First-principles data

HfZr5Sn2Ge (Amm2) | r²SCAN | formation energy per atom: -0.66 eV per atom
Ga5 In1 S5 Te1 (Cm) | r2SCAN+D3(BJ) | formation energy per atom: -0.71 eV per atom
Au1 Zr1 (P4/nmm) | HSE (remark: doubtful: it includes the strain energy of another functional's geometry) | formation energy per atom: -0.58 eV per atom
PtPdNi2 (R3m) | SevenNet-0 (machine-learned potential) | formation energy per atom: 0.03 eV per atom